r2SCAN+rVV10 run on AcPtSb in P63/mmc finished: G = 35.2 GPa, E-modulus = 93.8 GPa
hybrid DFT (HSE06) run on TlCuThTe3 in Cmcm finished: calculated minimum direct band gap = 1.71 eV